{"compound": "MnPdTe2", "space_group": "No. 160", "system": "2D sheet, 3-layer-thick film", "method": "LDA", "N(E) within ~0.2 eV of EF [states/eV per atom]": 0.474, "spin polarization near the Fermi level [%]": 31.55, "maximum local spin moment [Bohr magnetons]": 3.492}
{"compound": "UOs2", "space_group": "No. 194", "system": "(10-10) surface plane, t_film = 14.0 Å", "method": "optPBE-vdW", "N(E) within ~0.2 eV of EF [states/eV per atom]": 1.929}
{"compound": "Ti3MoN2", "space_group": "No. 12", "system": "(110) surface plane, t_film = 11.3 Å", "method": "HSE06", "N(E) within ~0.2 eV of EF [states/eV per atom]": 0.442}
{"compound": "MgPtIn", "system": "thin (110)-oriented layer, with a thickness of about 11 Å", "method": "r2SCAN", "N(E) within ~0.2 eV of EF [states/eV per atom]": 0.470}
{"compound": "ScNi2B2C", "system": "thin (100)-oriented layer, film thickness ~8 Å, plane indexed on the ordered lattice", "method": "WC", "N(E) within ~0.2 eV of EF [states/eV per atom]": 0.570}
{"compound": "NiAu5Cu6", "space_group": "Cmmm", "system": "(010) surface, 17.5 Å film", "method": "HSE06", "N(E) within ~0.2 eV of EF [states/eV per atom]": 0.203}
{"compound": "ScPt2In", "system": "thin (110)-oriented layer, ca. 7 Å thick, outermost indium exchanged for aluminum", "method": "PBEsol", "remark": "doubtful", "N(E) within ~0.2 eV of EF [states/eV per atom]": 0.366}
{"compound": "TiNb2Mo", "space_group": "No. 216", "system": "(110) surface plane, t_film = 9.1 Å", "method": "LDA", "N(E) within ~0.2 eV of EF [states/eV per atom]": 1.337}
{"compound": "NiCu3", "space_group": "No. 123", "method": "LDA", "N(E) within ~0.2 eV of EF [states/eV per atom]": 0.581, "Fermi velocity averaged over the Fermi surface [10⁵ m/s]": 4.903}
{"compound": "Hf5RuRh4", "system": "(110) film, about 9 Å thick, with Ni for the outermost Rh", "method": "SOGGA", "N(E) within ~0.2 eV of EF [states/eV per atom]": 0.891}
{"compound": "ScHfCu", "system": "thin (100)-oriented layer, with a thickness of about 8 Å", "method": "LDA", "N(E) within ~0.2 eV of EF [states/eV per atom]": 1.375}
{"compound": "ordered InTe0.5Se0.5", "space_group": "No. 166", "system": "(11-20) surface plane, t_film = 8.5 Å", "method": "HSE06", "N(E) within ~0.2 eV of EF [states/eV per atom]": 0.135}
{"compound": "ZrAg2In", "space_group": "No. 225", "system": "(110) surface plane, t_film = 4.7 Å", "method": "r2SCAN+SOC", "N(E) within ~0.2 eV of EF [states/eV per atom]": 0.779}
{"compound": "CaMgY2", "space_group": "P4/mmm", "system": "(110) surface, 10.6 Å film", "method": "rev-vdW-DF2", "N(E) within ~0.2 eV of EF [states/eV per atom]": 1.570}
{"compound": "MnSnS4", "space_group": "No. 10", "system": "2D sheet, 3-layer-thick film", "method": "r2SCAN+rVV10", "N(E) within ~0.2 eV of EF [states/eV per atom]": 0.073, "spin polarization near the Fermi level [%]": 35.91, "maximum local spin moment [Bohr magnetons]": 3.278}
{"compound": "Nb4GeC2Sb", "space_group": "No. 187", "system": "(11-20) surface plane, t_film = 6.5 Å", "method": "vdW-DF2", "remark": "doubtful", "N(E) within ~0.2 eV of EF [states/eV per atom]": 0.585}